Calculated properties

compound  system  method  remark  segregation energy from a substitutional site in bulk WSi2 (negative if bound) [eV]
P replacing Si at the (211) twin in C11b-structured WSi2  solute swapped for a Si atom 1.2 Å from the plane of the boundary, one per 0.85 nm² of boundary area  DFT-r2SCAN  not checked against measurements  -0.56